Simulation summary

At the rev-vdW-DF2 level, the band of the bend of SiH bonded to three Si (2 modes per cell) at the reacting site before the step Si-H* + SiMe3(NMe2) → Si-SiMe3* + HNMe2 on H-terminated Si(100)-(2×1) (one H per dimer atom) (1.2 nm² cell) (remark: not checked against measurements) shows an infrared intensity I⊥ (per cell, field perpendicular to the surface plane) of 0.2 km/mol.